- Bi2GaIn2 (Ibam): r2SCAN+rVV10 states at the Fermi level per eV per atom of its element (In 5s) 0.12, states at the Fermi level per eV per atom of its element (In 5p) 0.25, states at the Fermi level per eV per atom of its element (Ga 4s) 0.12, states at the Fermi level per eV per atom of its element (Ga 4p) 0.27, states at the Fermi level per eV per atom of its element (Bi 6s) 0.039, states at the Fermi level per eV per atom of its element (Bi 6p) 0.53
- ordered Hf0.5Zr0.5Ni3 (P6_3/mmc): DFT-r2SCAN states at the Fermi level per eV per atom of its element (Hf 5d) 0.098, states at the Fermi level per eV per atom of its element (Zr 4d) 0.13, states at the Fermi level per eV per atom of its element (Ni 3d) 0.12
- PtFeO4 (I4_1md): r2SCAN+U states at the Fermi level per eV per atom of its element (Fe 3d) 0.12, states at the Fermi level per eV per atom of its element (Pt 5d) 0.31, states at the Fermi level per eV per atom of its element (O 2p) 0.22
- RhZr2Sc (Immm): DFT-r2SCAN states at the Fermi level per eV per atom of its element (Sc 3d) 0.60, states at the Fermi level per eV per atom of its element (Zr 4d) 0.88, states at the Fermi level per eV per atom of its element (Rh 4d) 0.35
- ordered BaSn0.5Ge1.5 (Fmmm): DFT-r2SCAN states at the Fermi level per eV per atom of its element (Ba 5d) 0.37, states at the Fermi level per eV per atom of its element (Sn 5s) 0.077, states at the Fermi level per eV per atom of its element (Sn 5p) 0.36, states at the Fermi level per eV per atom of its element (Ge 4s) 0.093, states at the Fermi level per eV per atom of its element (Ge 4p) 0.35
- GaNi4Zr (F-43m): DFT-r2SCAN states at the Fermi level per eV per atom of its element (Zr 4d) 0.45, states at the Fermi level per eV per atom of its element (Ni 3d) 0.79, states at the Fermi level per eV per atom of its element (Ga 4s) 0.040, states at the Fermi level per eV per atom of its element (Ga 4p) 0.56
- Sr2Au3Al4Sn (P-4m2): DFT-r2SCAN states at the Fermi level per eV per atom of its element (Sr 4d) 0.46, states at the Fermi level per eV per atom of its element (Au 5d) 0.079, states at the Fermi level per eV per atom of its element (Al 3p) 0.42, states at the Fermi level per eV per atom of its element (Sn 5s) 0.034, states at the Fermi level per eV per atom of its element (Sn 5p) 0.22
- PdZr2Ge2 (C2/m): DFT-r2SCAN states at the Fermi level per eV per atom of its element (Zr 4d) 0.88, states at the Fermi level per eV per atom of its element (Pd 4d) 0.22, states at the Fermi level per eV per atom of its element (Ge 4s) 0.008, states at the Fermi level per eV per atom of its element (Ge 4p) 0.15
- AlV4C2S (P-6m2): DFT-r2SCAN states at the Fermi level per eV per atom of its element (V 3d) 1.16, states at the Fermi level per eV per atom of its element (Al 3p) 0.14, states at the Fermi level per eV per atom of its element (C 2p) 0.063, states at the Fermi level per eV per atom of its element (S 3p) 0.093
- Pt2Te (Cmcm): r2SCAN+rVV10 states at the Fermi level per eV per atom of its element (Pt 5d) 0.61, states at the Fermi level per eV per atom of its element (Te 5s) 0.018, states at the Fermi level per eV per atom of its element (Te 5p) 0.55
- Zn3CaBa2Ge4 (P-4m2): DFT-r2SCAN states at the Fermi level per eV per atom of its element (Ba 5d) 0.26, states at the Fermi level per eV per atom of its element (Ca 3d) 0.34, states at the Fermi level per eV per atom of its element (Zn 3d) 0.017, states at the Fermi level per eV per atom of its element (Ge 4s) 0.030, states at the Fermi level per eV per atom of its element (Ge 4p) 0.55
- GaVNi2 (P4/mmm): DFT-r2SCAN states at the Fermi level per eV per atom of its element (Ni 3d) 0.39, states at the Fermi level per eV per atom of its element (V 3d) 0.88, states at the Fermi level per eV per atom of its element (Ga 4s) 0.018, states at the Fermi level per eV per atom of its element (Ga 4p) 0.15
- Ta2RhPt (Cmmm): DFT-r2SCAN states at the Fermi level per eV per atom of its element (Ta 5d) 0.84, states at the Fermi level per eV per atom of its element (Rh 4d) 0.34, states at the Fermi level per eV per atom of its element (Pt 5d) 0.20
- Pt2Rh3Cr (Cmmm): DFT-r2SCAN states at the Fermi level per eV per atom of its element (Cr 3d) 0.99, states at the Fermi level per eV per atom of its element (Rh 4d) 1.27, states at the Fermi level per eV per atom of its element (Pt 5d) 0.94
- Fe3Y2Si5 (P4/mnc): DFT-r2SCAN states at the Fermi level per eV per atom of its element (Y 4d) 0.22, states at the Fermi level per eV per atom of its element (Fe 3d) 0.51, states at the Fermi level per eV per atom of its element (Si 3p) 0.095
- Ti6CP2 (P-62m): DFT-r2SCAN states at the Fermi level per eV per atom of its element (Ti 3d) 0.56, states at the Fermi level per eV per atom of its element (C 2p) 0.050, states at the Fermi level per eV per atom of its element (P 3p) 0.053